Computed values

We ran DFT (r2SCAN) on La₃Zn₉Ga₂ (Immm) and found that its Ga 4s orbital occupancy per atom is 1.4, its mean energy of the filled gallium 4s states measured from the Fermi level is -6.27 eV, its Ga 4p orbital occupancy per atom is 3.0 and its mean energy of the filled gallium 4p states measured from the Fermi level is -2.64 eV.

When Ta₆NbRu₅ (Immm) is calculated with DFT (r2SCAN), the electronic density of states N(EF) with SO coupling is 0.69 per eV per atom and the binding energy per atom relative to free atoms (SOC included) is 7.21 eV atom⁻¹.

We ran DFT (r2SCAN) on NaAcCd₂O₄ (I4/mmm) and found that its Cd 4d orbital occupancy per atom is 9.9, its occupied Cd 4d band center relative to the valence band maximum is -7.43 eV, its Ac 6d orbital occupancy per atom is 1.4, its occupied Ac 6d band center relative to the valence band maximum is -2.82 eV, its Ac 5f orbital occupancy per atom is 0.6 and its occupied Ac 5f band center relative to the valence band maximum is -2.01 eV.

We ran r²SCAN shifted to the HSE06 gap on Ca₄MgS₅ (Immm) and found that its long-wavelength limit of the optical refractive index n∞ is 2.15, its ε∞ is 4.63, its refractive index at a wavelength of 589 nm is 2.23, its optical anisotropy Δn in the long-wavelength limit is 0.003, its birefringence (λ = 589 nm) is 0.004 and its Abbe number Vd is 21.

When CdIn₂Br₂Cl₂ (C2/m) is calculated with r²SCAN+rVV10, the atomic volume is 30.4 Å^3/atom.

We ran r²SCAN+rVV10 on Zr₂TaSe₆ (C2/m) and found that its hyperbolic bandwidth is 0.36 eV and its average interband ε₂ between 800 and 2500 nm is 3.5.

We ran r²SCAN+U on cobalt niobate (CoNb₂O₆) (P4₂/mnm) and found that its effective mass of holes in the a–b plane is 4.2 m_0 and its effective mass of holes in the c direction is 8.7 m_0.

We ran DFT (r2SCAN) on MgRh₂Ir (Cmmm) (remark: metallic, and in good metals electrons carry most of the heat) and found that its ratio of bulk to shear moduli (K/G) is 2.01, its vl is 5.54 km/s, its sound velocity vT (shear mode) is 3.03 km/s, its mean sound velocity vm is 3.38 km/s, its Debye temperature (ΘD) is 416 K and its minimal lattice thermal conductivity (k_min) is 1.1 W/m-K.

When Ni₂CuZn₅ (I4/mmm) is calculated with DFT (r2SCAN), the incompressibility is 142 GPa.

When Tl2PdBr3F (Amm2) is calculated with r²SCAN+rVV10, the principal EFG component Vzz at the Tl site is 2.97 ×10²¹ V/m², the asymmetry parameter η of the Tl EFG tensor is 0.77, the principal EFG component Vzz at the F site is 11.1 ×10²¹ V/m² and the asymmetry parameter η of the F EFG tensor is 0.18.

We ran r²SCAN+rVV10 on La3SeS3 (R-3) and found that its formation energy from the elements is -2.41 eV atom⁻¹.

We ran DFT (r2SCAN) on HfZrTiNi₂Pd₂As₄ (Pm) and found that its formation energy from the elements is -0.83 eV atom⁻¹.

When magnesium thiogallate (MgGa₂S₄) (P-42m) is calculated with DFT (r2SCAN), the shear modulus is 25.7 GPa, the Young's modulus E is 66.0 GPa, the Poisson coefficient is 0.28, the density ρ is 3.15 g/cm^3, the modulus of hydrostatic compression is 50.2 GPa and the A^U is 1.6.

We ran DFT (r2SCAN) on Ca₂PdGa₅ (Cmcm) and found that its color coordinate L* is 83, its a* is -1, its b* coordinate in CIELAB colour space is 2 and its CIELAB chroma is 2.

When K₂Ca₂WO₆ (C2/m) is calculated with DFT (r2SCAN), the atomic volume is 15.9 Å^3/atom.

We ran r²SCAN+rVV10 on CuH2P2O7 (C2/c) and found that its atomic volume is 10.4 Å^3/atom.